First-principles data

low-density amorphous InGaZnO4 (4.75 g/cm³), O atom (bonded to 2 Ga and 1 Zn; 2.76 Å from the defect) at interstitial H (charge -1; as H on metal; nearest metals In at 1.8 Å, Ga at 3.0 Å, Ga at 3.0 Å, In at 3.0 Å and Zn at 3.1 Å) by r2SCAN meta-GGA (remark: not checked against measurements; a learned potential made the glass; usually not the lowest form at this charge; without the cell's charged background, about 0.2 eV higher per unit of positive charge; with the core hole its sign may differ) -> initial-state O 1s core-level binding energy shift relative to the O average in the defect-free film -0.08 eV, initial-state O 1s core-level binding energy shift relative to the same atom in the defect-free structure -0.31 eV